Calculated properties

compound & symmetry & case & method & remark & substitution energy [eV] \\
\hline
Pt$_3$SSe$_5$ & - & N substituting for S (NS) in a sheet, site fraction 1/4 & SevenNet-0 (machine-learned potential) & - & 2.54 \\
GeSi$_5$ & P$\bar{1}$, No. 2 & C substituting for Ge (CGe), site fraction 1/4 & PET-OMat-S (machine-learned potential) & - & 1.62 \\
Ge2Si3 & C2/m & P substituting for Ge (next to 3 Ge and 1 Si), 1 in 12 & BLYP & doubtful: it includes the strain energy of another functional's geometry & 0.45 \\
MoVS$_4$ & P$\bar{6}$m2, No. 187 & P substituting for S (P$_\text{S}$) (next to 3 Mo), site fraction 1/16 & LDA & doubtful: it includes the strain energy of another functional's geometry & 2.05 \\